First-principles data

We ran PBEsol on HSE06 geometries on Be on Si's site next to P on Si's site in 4H-SiC (P63mc) (4H polytype, charge 0, spin 1/2, on the hexagonal site of Si and the quasi-cubic site of Si, about C1 symmetry) and found that its total beryllium spin population is 0.05 electrons, its total carbon spin population is 0.87 electrons, its total phosphorus spin population is 0.00 electrons and its total silicon spin population is 0.07 electrons.
We ran r2SCAN on HSE06 geometries on a Be interstitial defect neighboring substitutional Fe on the Ga site in wurtzite GaN (charge +2, spin 5/2, about Cs symmetry) and found that its total beryllium spin population is 0.02 electrons, its total iron spin population is 4.00 electrons, its total gallium spin population is 0.12 electrons and its total nitrogen spin population is 0.86 electrons.